{"compound": "rorisite (CaClF)", "system": "(001) plane strained biaxially by -2.4%", "method": "DFT-r2SCAN", "lowest optical phonon at the zone centre (negative if imaginary) [cm⁻¹]": 142.8}
{"compound": "ordered Al0.25Ga0.75Sb0.5As0.5", "space_group": "R3m, rhombohedral", "method": "MACE-MPA-0 (machine-learned potential)", "lowest optical phonon at the zone centre (negative if imaginary) [cm⁻¹]": 36.59}
{"compound": "RbRh3O6", "space_group": "C2/m", "method": "PET-OMat-S (machine-learned potential)", "lowest optical phonon at the zone centre (negative if imaginary) [cm⁻¹]": 52.49}
{"compound": "Cu2Se6Te", "space_group": "P-31m, trigonal", "method": "DFT-PBEsol", "lowest optical phonon at the zone centre (negative if imaginary) [cm⁻¹]": 53.07}
{"compound": "Ag3InAl2Se6", "space_group": "I212121", "method": "MACE-MPA-0 (machine-learned potential)", "lowest optical phonon at the zone centre (negative if imaginary) [cm⁻¹]": 22.38}
{"compound": "dolomite C2CaMgO6", "space_group": "R-3, rhombohedral", "system": "under uniaxial strain of +1.6% in the [11-20] direction, other dimensions fixed", "method": "DFT-PBEsol", "lowest optical phonon at the zone centre (negative if imaginary) [cm⁻¹]": 148.2, "mean electronic relative permittivity": 2.809, "long-wavelength refractive index (mean over directions)": 1.676, "experiment": "unstrained C2CaMgO6 (dolomite, R-3): refractive index = 1.6 (average index)"}
{"compound": "CoPt4Zn", "space_group": "P4/mmm, tetragonal", "method": "rVV10", "lowest optical phonon at the zone centre (negative if imaginary) [cm⁻¹]": 55.81}
{"compound": "Co2FeNi4Pd", "space_group": "P-4m2, tetragonal", "method": "EAM (force field)", "lowest optical phonon at the zone centre (negative if imaginary) [cm⁻¹]": 127.7}
{"compound": "Mg2CuHg3O6", "space_group": "C2/m", "method": "DFT-PBEsol", "lowest optical phonon at the zone centre (negative if imaginary) [cm⁻¹]": -33.98}
{"compound": "Cu8FeCo", "space_group": "Cmmm", "method": "MACE-MPA-0 (machine-learned potential)", "lowest optical phonon at the zone centre (negative if imaginary) [cm⁻¹]": 97.43}
{"compound": "Br3HSi", "space_group": "P63, hexagonal", "method": "rVV10", "lowest optical phonon at the zone centre (negative if imaginary) [cm⁻¹]": 34.27}
{"compound": "AlCoPtTi", "space_group": "I-4m2, tetragonal", "method": "SevenNet-0 (machine-learned potential)", "lowest optical phonon at the zone centre (negative if imaginary) [cm⁻¹]": 89.34}
{"compound": "B4NP2As", "space_group": "P3m1", "method": "GFN1-xTB (tight binding)", "lowest optical phonon at the zone centre (negative if imaginary) [cm⁻¹]": 122.7}
{"compound": "B2GaIr2", "space_group": "I4/mmm, tetragonal", "method": "PET-OMAD-S (machine-learned potential)", "lowest optical phonon at the zone centre (negative if imaginary) [cm⁻¹]": 121.8}
{"compound": "BaCoP2V", "space_group": "I-4m2, tetragonal", "method": "MACE-MPA-0 (machine-learned potential)", "lowest optical phonon at the zone centre (negative if imaginary) [cm⁻¹]": 97.45}
{"compound": "HgF", "space_group": "I4/mmm", "system": "at 0.5 GPa", "method": "r²SCAN+D3(BJ)", "lowest optical phonon at the zone centre (negative if imaginary) [cm⁻¹]": 43.66}
{"compound": "BeZnTe2", "space_group": "I-42d", "method": "MACE-MPA-0 (machine-learned potential)", "lowest optical phonon at the zone centre (negative if imaginary) [cm⁻¹]": 67.12}
{"compound": "Cr3Ni5", "space_group": "Cmmm, orthorhombic", "method": "MEAM (force field)", "lowest optical phonon at the zone centre (negative if imaginary) [cm⁻¹]": 140.7}
{"compound": "Zr8Ru3Pd", "space_group": "P4/mmm", "method": "PET-OMat-S (machine-learned potential)", "lowest optical phonon at the zone centre (negative if imaginary) [cm⁻¹]": 37.93}
{"compound": "cubic perovskite Cl3CsPb", "system": "(001) plane strained biaxially by -2%", "method": "MACE-MPA-0 (machine-learned potential)", "lowest optical phonon at the zone centre (negative if imaginary) [cm⁻¹]": 13.96}
{"compound": "Al5CuNi2", "space_group": "Imm2, orthorhombic", "method": "SevenNet-l3i5 (machine-learned potential)", "lowest optical phonon at the zone centre (negative if imaginary) [cm⁻¹]": 73.02}
{"compound": "CuNb", "space_group": "P4/nmm, tetragonal", "method": "SevenNet-l3i5 (machine-learned potential)", "lowest optical phonon at the zone centre (negative if imaginary) [cm⁻¹]": 118.7}
{"compound": "CaNa3Se4Y", "space_group": "P-43m, cubic", "method": "DFT-PBEsol", "lowest optical phonon at the zone centre (negative if imaginary) [cm⁻¹]": 40.83, "mean electronic relative permittivity": 4.386, "long-wavelength refractive index (mean over directions)": 2.094, "birefringence (extraordinary less ordinary index)": 0.000}
{"compound": "LuNaTe2", "space_group": "P63/mmc, hexagonal", "method": "MACE-MPA-0 (machine-learned potential)", "lowest optical phonon at the zone centre (negative if imaginary) [cm⁻¹]": 15.72}